DFT results

crystal & method & remark & r(Ti···C) of the scissile bond in the transition structure [Å] & magnitude of the TS imaginary frequency with the slab atoms held fixed [cm-1] & net charge on the adsorbate at the saddle point (Bader partitioning) [e] & ZPE correction to E$_{a}$,fwd [eV] \\
\hline
reaction Ti(CH3CH(CH2)CH3)CpCl2* → TiCpCl2* + CH3CH(CH2)CH3* on Al-terminated Al3Ti(110) & rev-vdW-DF2 & the saddle is mainly another motion than the bond's breaking & 4.04 & 66 & -1.98 & -0.04 \\
reaction Ti(cyclo[CCHCHCHCH])(N(CH3)2)3* → Ti(N(CH3)2)3* + cyclo[CCHCHCHCH]* on Al-terminated γ-TiAl(110) & rev-vdW-DF2 & a lower path, on which other bonds change too, may exist; the barrier may be too low, as DFT didn't follow the whole path & 3.33 & 43 & -1.95 & -0.02 \\
the reaction Ti(cyclo[CCHCHCHCH])(N(CH3)2)3* → Ti(N(CH3)2)3* + cyclo[CCHCHCHCH]* on Si-terminated TiSi(210) (axes b < c < a) & rev-vdW-DF2 & - & 3.54 & 36 & -1.06 & 0.02 \\
reaction Ti(CH3)* → Ti* + CH3* on Si-terminated C49-TiSi2(021) (axes a < c < b) & rev-vdW-DF2 & - & 2.80 & 282 & 0.43 & -0.03 \\
surface step Ti(CH$_{2}$)(ads) → Ti(ads) + CH$_{2}$(ads) on TiN(100) with mixed N/Ti termination & rev-vdW-DF2 & - & 3.30 & 58 & 0.43 & 0.08 \\